{"compound": "zincblende cadmium telluride", "space_group": "F-43m", "system": "V_Cd", "method": "hybrid DFT (HSE06)", "(0/-2) transition level above the valence band [eV]": 0.54, "(0/-2) transition level below the conduction band [eV]": 0.97}